Compound  Symmetry  Theory  Remark  Magnetic moment per atom [μB per atom]
Y2O2BrCl  P4mm  r2SCAN meta-GGA  -  0.00
rubidium zirconate  Cmc2₁  r2SCAN meta-GGA  -  0.00
RbLiIn₂O₄  R-3m  r2SCAN meta-GGA  -  0.00
SiO(SO4)  C2/c  r2SCAN meta-GGA  -  0.00
Hf₂Br₆Cl  P-1  vdW-DF-cx  -  0.00
ThSiS  I4/mmm  r2SCAN+rVV10  -  0.00
LaTaO₂F₄  P2₁/m  r2SCAN+rVV10  -  0.00
NaSr8N4I5  P-3m1  r2SCAN+rVV10  -  0.00
NbPSe  Immm  DFT (PBE)  -  0.00
Bi2MoO6  I-42m  r2SCAN+U  -  0.00
cubic perovskite CsCaCl3  Pm-3m  r2SCAN meta-GGA  -  0.00
ScCu₂GeSi  I4mm  r2SCAN meta-GGA  -  0.00
BaInSiH  R3m  r2SCAN+rVV10  -  0.00
Na₄V₂O₇  P2₁2₁2₁  r2SCAN meta-GGA  -  0.00
CsRbSn₂I₅Cl  Pmc2₁  r2SCAN meta-GGA  -  0.00
scheelite erbium orthovanadate  -  r2SCAN meta-GGA  4f moments left out  0.00
iron oxychloride  Pmmn  r2SCAN+rVV10  -  0.00
calcium magnesium silicide  I4/mmm  r2SCAN meta-GGA  -  0.00
Ca₃GaN₃  P6₃/m  r2SCAN meta-GGA  -  0.00
Ba₃AuH₅  P-6m2  r2SCAN meta-GGA  -  0.00
Rb2PdS2  Immm  r2SCAN+rVV10  -  0.00
CsPd₃Te₂  R-3m  r2SCAN+rVV10  -  0.00
beryllium silicate  I-42d  r2SCAN meta-GGA  -  0.00
CsCu₄Sb₂  P6₃/mmc  r2SCAN+rVV10  -  0.00